formula; symmetry; case; functional; remark; PAW-sphere p spin population of the atom [electrons]
θ-Al2O3; C2/m; Mg on Al's site next to N on O's site, charge +1, spin 1/2, on the O site with 3 Al at a mean 1.83 Å and the Al site with 6 O at a mean 1.93 Å, about C1 symmetry, nucleus: O with 3 Al at 1.76 to 1.88 Å, 2.56 Å from the atom with the most spin; hybrid DFT (HSE06); -; 0.021
ferroelectric orthorhombic hafnia; -; (Al_Hf + N_O) complex, charge +3, spin 1/2, on the O site with 3 Hf at a mean 2.10 Å, about C1 symmetry, nucleus: O with 1 N at 1.32 Å and 2 Hf at 2.16 to 2.52 Å, 1.32 Å from the atom with the most spin; hybrid DFT (HSE06); the electron may be partly the host's own; 0.180
monoclinic ZrO2; P21/c; Ge on Zr's site next to a vacancy of O, charge +1, spin 1/2, on the O site with 3 Zr at a mean 2.09 Å, about C1 symmetry, nucleus: O with 3 Zr at 2.04 to 2.21 Å, 2.81 Å from the atom with the most spin; hybrid DFT (HSE06); this charge is never the stable one; 0.039
gallium(III) nitride (GaN); -; (Fe_Ga + P_N) complex, charge 0, spin 5/2, about C3v symmetry, nucleus: N with 3 Ga at 1.94 Å and 1 Fe at 1.95 Å, 1.95 Å from the atom with the most spin, mean of 3 alike; hybrid DFT (HSE06); -; 0.100
β-gallium(III) oxide; C2/m, #12; (Be_Ga + C_O) complex, charge 0, spin 1/2, on the Ga site with 4 O at a mean 1.84 Å and the O site with 3 Ga at a mean 1.87 Å, about C1 symmetry, nucleus: O with 1 Be at 1.67 Å and 3 Ga at 2.00 to 2.09 Å, 2.8 Å from the atom with the most spin; hybrid DFT (HSE06); this charge is never the stable one; 0.019
MgO; Fm-3m; Ti on Mg's site next to interstitial H, charge 0, spin 1/2, about Cs symmetry, nucleus: O with 1 H at 2.01 Å, 5 Mg at 2.01 to 2.26 Å and 1 Ti at 2.15 Å, 2.15 Å from the atom with the most spin, mean of 2 alike; hybrid DFT (HSE06); -; 0.001
aluminum nitride (AlN); -; point defect Au_Al, charge -1, spin 1/2, about C3v symmetry, nucleus: N with 3 Al at 1.86 Å and 1 Au at 2.15 Å, 2.15 Å from the atom with the most spin; hybrid DFT (HSE06); -; 0.203
HfZrO4; Pc; C on O's site next to Y on Zr's site, polar orthorhombic phase, Hf and Zr in alternate (001) planes, charge 0, spin 1/2, on the O site with 2 Hf and 1 Zr at a mean 2.11 Å, about C1 symmetry, nucleus: O with 1 C at 1.42 Å, 2 Hf at 2.10 to 2.88 Å and 1 Zr at 2.19 Å, 1.42 Å from the atom with the most spin; hybrid DFT (HSE06); this charge is never the stable one; 0.100
cubic yttria; Ia-3, #206; (Al_Y + Al_Y) complex, charge +1, spin 1/2, on the Y site with 6 O at a mean 2.28 Å and the Y site with 6 O at a mean 2.28 Å, about C1 symmetry, nucleus: O with 1 Al at 1.82 Å and 2 Y at 2.33 to 2.35 Å, 2.84 Å from the atom with the most spin; hybrid DFT (HSE06); a lower, rearranged state exists; 0.063
h-BN; P63/mmc; Be on B's site next to Be on B's site, at the measured lattice, charge -1, spin 1/2, about C2 symmetry, nucleus: N with 2 B at 1.41 Å and 1 Be at 1.56 Å, 2.59 Å from the atom with the most spin, mean of 2 alike; hybrid DFT (HSE06); -; 0.034
alpha-quartz silicon dioxide; P3_221, #154; (C_Si + Hf_Si) complex, charge +1, spin 1/2, about C1 symmetry, nucleus: O with 2 Si at 1.60 to 1.62 Å, 2.52 Å from the atom with the most spin; hybrid DFT (HSE06); -; 0.055
InGaZnO4; P2/m; Tc on Ga's site, Ga and Zn ordered in rows, charge 0, spin 2, about Cs symmetry, nucleus: O with 2 Zn at 1.94 to 1.95 Å, 1 Ga at 2.02 Å and 1 Tc at 2.20 Å, 2.2 Å from the atom with the most spin; hybrid DFT (HSE06); -; 0.093
alpha-quartz GeO2; P3121; Hf on Ge's site next to Si on Ge's site, charge +1, spin 1/2, about C1 symmetry, nucleus: O with 1 Ge at 1.74 Å and 1 Hf at 1.91 Å, 3.1 Å from the atom with the most spin; hybrid DFT (HSE06); HSE06, which gave the structure, may spread the hole too far; 0.046